Q: What does PBEsol give for Ag2H2OS (space group Pm)?
A: The average first-shell bond length around the Ag site is 2.735 Å.

Q: What does PBEsol give for AlAg (space group C2/m)?
A: The average first-shell bond length around the Ag site is 2.779 Å.